Compound; Space group; System; Theory; Energy relative to the Im-3m order [meV/atom]
V4MnMo3 intermetallic; P4/mmm; ordered P4/mmm structure with 50% unlike-atom pairs; RPA@r2SCAN; -19.30